the gas-phase ligand exchange Co(acac)2 + SiCl4 → Co(acac)Cl + SiCl3OC(CH3)(CHC(CH3)(O)), acac: acetylacetonate
functional: ωB97X-D3(BJ)
S(products) − S(reactants) at 298 K and 1 bar: 26.9 J/(mol K)
zero-point vibrational energy contribution to the heat of reaction: 1.6 kJ mol⁻¹

Mg at the coincidence interface of Ru(0001) with bcc Ta(110), one solute atom per 0.76 nm², matched at 6:5 surface cells, rotated by 19.5°, Ta strained by 0.2% and -1.8%
functional: RPBE
remark: the same calculation in r2SCAN missed its lab check; an idealized interface, with no sites tried inside the Ta; the conductor would break within itself first
Rice-Wang change in cleavage work per impurity atom (negative when embrittling), impurity left on the Ru side of the cleaved interface: -1.22 eV

aqueous cleavage of the Si-O bond of SiF-O at a corner of the cube Si8O12, whose other corners bear H (a cluster model of SiO2) by water (helped by H3PO4), 3 further explicit waters, etchant at 1 mol/L, associative path
functional: ωB97M-V/SMD//B3LYP-D4
remark: this method missed its lab check; the change with temperature is unreliable
Δ‡G at 80 °C (greatest increase from the reactants or any preceding local minimum): 89.4 kJ mol⁻¹
log10 of the Eyring rate constant per bond (s⁻¹) at 80 °C and 1 M etchant: -0.4
Δ‡G at 160 °C (greatest increase from the reactants or any preceding local minimum): 108.0 kJ mol⁻¹
log10 of the Eyring rate constant per bond (s⁻¹) at 160 °C and 1 M etchant: -0.1

NH₂/NH-terminated β-Si₃N₄(0001) (6.0 NH₂ nm⁻², 6.0 NH nm⁻²), band of the antisymmetric N-H stretch of NH2 bonded to Hf (the higher in wavenumber of 2 such; one mode per cell) at the reacting site after the step N-H* + N-Hf(NH2)3* → (N)2Hf(NH2)2* + NH3 (earlier: HfCl4 binds at N-H and loses Cl as HCl, then NH3 replaces the grafted group's Cl with NH2, releasing HCl (three times)), 1.5 nm² cell
functional: GGA-PBEsol
remark: such values missed their lab check in r2SCAN+rVV10; the product may have lower forms
harmonic frequency: 3520 cm-1

ordered Ga₀.₂₅Al₀.₇₅P in P4̄3m, Al-site Pt, an ordered alloy
functional: HSE06
remark: spin-orbit coupling matters here, and is left out; less sure for a partly filled d or f shell; a charge may not be stable
(2+/+) charge transition level above the VBM: 0.01 eV
(2+/+) charge transition level below the CBM: 2.30 eV

AlAs (aluminum arsenide), Al-site Cr, charge -1, 4 unpaired electrons, no free-carrier scattering, 1e20 defects/cm³, 300 K, relaxation-time approximation
functional: r2SCAN + T-matrix and Boltzmann transport
remark: this method missed its lab check on dopants that give free carriers; the defect's scattering is probably a little low; leaves out scattering by the defect's spin or reorientation
frequency up to which the spectral thermal conductivity integrates to 50% of κ_lat: 2.9 THz
cutoff phonon mean free path for 50% accumulation of κ_lat: 60 nm

CoSi2 in Fm-3m, fluorite-type structure, in shear on (110) along [001], other stresses relaxed
functional: r²SCAN
remark: past the first instability in r2SCAN
shear force per unit deformed area at 14% shear strain: 9.45 GPa

amorphous InZnO_x (In/Zn = 2/1), O atom (bonded to 2 In and 2 Zn; 3.22 Å from the defect) at an O vacancy (charge +2; the missing O was bonded to 2 In and 1 Zn; nearest metals In at 2.1 Å, Zn at 2.4 Å, In at 3.0 Å, Zn at 3.0 Å and In at 3.2 Å)
functional: r²SCAN
remark: such values missed their lab check; a learned potential made the glass; includes a lasting rearrangement of the glass; the sign means little, as η is near 1
oxygen-17 quadrupolar coupling C_Q: -1.67 MHz
EFG tensor asymmetry: 0.94

reaction Ti(N(CH3)2)2Cl2* + SiCl3* → Ti(N(CH3)2)2Cl* + SiCl4* on Si/Ti-terminated C54-TiSi2(131) (axes a < b < c)
functional: harmonic transition-state theory on optB88-vdW//rev-vdW-DF2
remark: the same calculation in rev-vdW-DF2 missed its lab check on barriers; close to its periodic image, so may depend on the cell's size; only an estimate, as no saddle converged; further bonds break past the saddle
base-10 logarithm of the per-site forward rate constant in s⁻¹ at 200 °C and unit coverages: -2.0
base-10 logarithm of the per-site forward rate constant in s⁻¹ at 300 °C and unit coverages: 0.9
base-10 logarithm of the per-site forward rate constant in s⁻¹ at 400 °C and unit coverages: 3.0
common logarithm of the rate constant of the back reaction in s⁻¹ per site, at 300 °C and unit coverages: 13.1

amorphous InZnO_x (In/Zn = 5/1), O atom (bonded to 3 In and 1 Zn; 3.55 Å from the defect) at an O vacancy (charge 0; the missing O was bonded to 3 In; nearest metals In at 1.6 Å, In at 1.7 Å, In at 2.0 Å and In at 3.8 Å)
functional: HSE06 on r2SCAN geometries
remark: such values missed their lab check; a learned potential made the glass; the sign means little, as η is near 1
oxygen-17 quadrupolar coupling C_Q: -3.38 MHz

PdSi (palladium monosilicide) in Pnma, rearranged defect that replaces one Si with C
functional: RPBE + defect scattering theory
remark: not checked against measurements; less reliable, as a host atom has left its site
average residual resistivity per at.% over crystal directions, dilute limit: 47.5 μΩ cm per at.%

theta-alumina, O-site F adjacent to Al-site Mg, in its lowest form at each charge
functional: HSE06
remark: the supercell may bias an open shell's anisotropy; not checked against measurements
min eig(Pij), elastic dipole tensor, q = +1, EF − E_VBM = 0 (positive for expansion): 4.9 eV
intermediate principal component of the defect elastic dipole in charge state +1, Fermi energy at the valence-band maximum, positive for a defect that expands the host: 10.8 eV
most positive principal value of the elastic dipole tensor for charge state +1, Fermi level pinned at the VBM (positive for an expansive defect): 11.2 eV